First-principles data

At the r2SCAN level, a two-dimensional crystal of BiS3Sb shows a calculated band gap of 1.00 eV. At the PBE level, Ge2NbSi2TaTi2 (Pmm2) shows a formation energy of -0.38 eV/atom.